Computed values

According to sX-LDA, PdLaMg2 in Cmcm has a density of states N(E) averaged over approximately EF ± 0.4 eV of 0.526 states/eV per atom.

At the DFT (r2SCAN) level, InAu6Mg in P-6m2 (remark: doubtful) shows a density of states N(E) averaged over approximately EF ± 0.4 eV of 0.319 states/eV per atom.

At the DFT (r2SCAN) level, Pd2Sc2Ge in C2/c shows a density of states N(E) averaged over approximately EF ± 0.4 eV of 0.499 states/eV per atom.

At the MS-B86bl level, a Ti_Sc center (site 2 of 3) in HfSc3C2Sb2 in P3m1 (1 in 12) shows a density of states N(E) averaged over approximately EF ± 0.4 eV of 0.443 states/eV per atom.